Computed values

* orthorhombic KBa2NpO5 (Immm, No. 71): r2SCAN+U calculated E_gap 1.91 eV
* orthorhombic LaY2As3 (Immm, No. 71): r2SCAN+rVV10 calculated E_gap 0.00 eV
* orthorhombic Li3Sr2NbN4 (Pnnm, No. 58): hybrid DFT (HSE06) calculated E_gap 3.14 eV
* triclinic Mn2Fe3Ti(PO4)6 (P1, No. 1): hybrid DFT (HSE06) calculated E_gap 1.16 eV
* Na3FeF6 (P21/c): hybrid DFT (HSE06) calculated E_gap 5.39 eV
* MgSc2Zr3N6 (C2/m): hybrid DFT (HSE06) calculated E_gap 0.00 eV
* tetragonal Zr2Ru5AlB2 (P4/mbm, No. 127): DFT (r2SCAN) calculated E_gap 0.00 eV
* Pb2NiTeO6 (Fm-3m): hybrid DFT (HSE06) calculated E_gap 3.49 eV